First-principles data

According to PBEsol, LiAgHgSnS3Te (space group Cm) has an energy difference ΔE with respect to the P1 ordered configuration of 37.81 meV per atom.

At the PBEsol level, Al4Ni3Ag (space group P-4m2) (+1.6% uniaxial deformation along [001]) shows an average volume per atom of 13.3 Å³/atom.

According to rigid-ion Morse (force field), alpha-quartz silica (space group P3_221) has a total energy with respect to the P3121 structure of 0.00 meV per atom.

According to PBEsol, ScAlN2 (space group Cm) has an average volume per atom of 9.9 Å³/atom.

At the HSE06 level, Rb2LiAuH6 (space group I4/mmm) (-0.5% uniaxial deformation along [100]) (remark: doubtful: two programs disagree under PBEsol) shows a CBM effective mass of 0.89 m0.

At the PBEsol+SOC level, BaCoC2O6 (space group R-3m) (spins alternating (10-10) planes) shows a magnetization M of 0.00 Bohr magnetons per atom.

According to r²SCAN0, selenium dioxide (space group P2_12_12_1) (at p = 1 GPa) has a computed Eg^dir of 5.924 eV.

According to HSE06+BSE, germanium tetrabromide (space group I-42m) (at p = 3 GPa) has an EB of the lowest-lying direct exciton of 1.202 eV, an optical gap (lowest bright exciton) of 3.270 eV and a refractive index n at 589 nm with electron-hole interaction of 2.145.